Simulation summary

LDA+U run on CrAlF6 (chromium aluminum fluoride) in #123, P4/mmm order with 67% unlike pairs finished: net magnetic moment = 0.38 μB/atom
r2SCAN meta-GGA run on Ta7Cu6 intermetallic in #166 finished: density of states within about 0.4 eV of the Fermi level = 0.723 states/eV per atom